{"compound": "ordered Zr0.75Ti0.25N", "space_group": "Pm-3m", "method": "r2SCAN meta-GGA", "ω_p [eV]": 6.95, "RMS Fermi velocity [×10⁵ m/s]": 7.46, "ρ_0λ product [×10⁻¹⁶ Ω m²]": 7.96}
{"compound": "La5Si3N", "space_group": "I4/mcm", "method": "r2SCAN meta-GGA", "number of 2p electrons per nitrogen atom in filled states": 3.8, "E_F-referenced center of mass of the occupied N 2p partial DOS [eV]": -3.18}